Calculated properties

Crystal & Space group & Case & Method & Remark & Electron work function [eV] \\
\hline
AuPd$_{2}$InSn$_{2}$(10-10) surface & #164 & t$_{film}$ = 7.9 Å & r2SCAN+SOC & - & 4.4 \\
GaO(110) surface & #44 & t$_{film}$ = 11.5 Å & GGA-PBEsol & - & 5.1 \\
WFePt$_{2}$(110) surface & #123 & t$_{film}$ = 7.7 Å & HSE06 & - & 4.8 \\
YNi$_{4}$Sn$_{6}$(001) surface & #121 & t$_{film}$ = 9.3 Å & HSE06 & - & 4.6 \\
HfZrTaS6 & P312 & sheet, 2 layers & TM & - & 5.2 \\
CaPtP & P63/mmc & (11-20) surface, 6.0 Å film & HSE06 & - & 3.9 \\
Ni$_{2}$CuSn$_{4}$(0001) surface & #166 & t$_{film}$ = 8.6 Å & LDA & - & 4.3 \\
MnRuCoSn & F-43m & (110) surface, 4.3 Å film & N12 & - & 4.2 \\
NiAu5Cu6 & Cmmm & (010) surface, 17.5 Å film & HSE06 & - & 4.7 \\
ordered GaTe$_{0.5}$S$_{0.5}$ & - & neutral antisite Ga on the S sublattice in a sheet, supercell size: 48 atoms & r²SCAN & doubtful & 5.2 \\
Rb$_{3}$O$_{4}$F(100) surface & #139 & t$_{film}$ = 4.0 Å & GGA-PBEsol & - & 3.6 \\
Pd$_{5}$Al$_{2}$(001) surface & #15 & t$_{film}$ = 7.1 Å & BEEF-vdW & - & 4.7 \\
FeNi$_{6}$(10-11) surface & #148 & t$_{film}$ = 4.1 Å & r2SCAN+SOC & - & 4.2 \\
HfSeTe & Pm & sheet, 1 layer & MS-B86bl & - & 4.8 \\
V$_{3}$W$_{3}$N$_{4}$(110) surface & #99 & t$_{film}$ = 8.2 Å & rev-vdW-DF2 & - & 3.9 \\
CoPt$_{8}$(110) surface & #139 & t$_{film}$ = 11.7 Å & r²SCAN & - & 5.5 \\
Mo$_{8}$Ru(110) surface & #139 & t$_{film}$ = 6.6 Å & HISS & - & 4.9 \\
Ti$_{3}$Ir(010) surface & #71 & t$_{film}$ = 6.6 Å & r²SCAN & - & 4.5 \\
K2PdS2 & Immm & (100) surface, 5.4 Å film & HSE06 & - & 2.6 \\
Pd$_{2}$Au$_{2}$Bi & - & (100)-oriented slab, ~14 Å thick, indexed on the ordered crystal's axes, outermost Au replaced by Ag & r²SCAN & - & 4.4 \\
TiNi$_{2}$Al$_{5}$(100) surface & #139 & t$_{film}$ = 7.8 Å & SG4 & - & 4.5 \\
Ti$_{2}$TaMo$_{2}$(0001) surface & #166 & t$_{film}$ = 4.6 Å & r²SCAN & - & 3.7 \\
Ba$_{3}$Sr$_{2}$Ca(100) surface & #65 & t$_{film}$ = 16.6 Å & GGA-PBEsol & - & 2.5 \\
ScTiCu$_{4}$Al$_{2}$(110) surface & #141 & t$_{film}$ = 10.7 Å & GGA-PBEsol & - & 4.2 \\